Within DFT (PBE), rhombohedral CoF$_3$ (space group R$\bar{3}$c) (sheared by +1.8% between the [11$\bar{2}$0] and [0001] axes) is found to have an average nearest-neighbor distance ⟨d$_{NN}$⟩ of 1.891 Å, a shortest Co–neighbor distance in the first coordination shell of 1.886 Å and a longest Co–neighbour distance in the first coordination sphere of 1.902 Å. Within DFT (PBEsol), orthorhombic Ru$_3$Ni (space group Immm) (at the lattice parameters of Ru$_3$Al) is found to have an average nearest-neighbor distance ⟨d$_{NN}$⟩ of 2.469 Å and a mean distance between the nickel site and the 14 closest atoms of 2.755 Å.